| Formula | Case | Method | Remark | Initial-state O 1s core-level shift (CLS) from the mean O binding energy in the defect-free film [eV] | Initial-state O 1s core-level binding energy shift relative to the same atom in the defect-free structure [eV] |
|---|---|---|---|---|---|
| amorphous InGaZnO4 (cooled at 270 K/ps) | O atom (bonded to 1 In, 1 Ga and 2 Zn; 2.36 Å from the defect) at interstitial H (charge +1; as a hydroxyl; nearest metals Ga at 2.4 Å, Zn at 2.5 Å, Zn at 2.6 Å, In at 2.9 Å and Zn at 2.9 Å) | r²SCAN | not checked against measurements; a learned potential made the glass; includes a lasting rearrangement of the glass; without the cell's charged background, about 0.2 eV higher per unit of positive charge; with the core hole its sign may differ | -0.49 | 0.04 |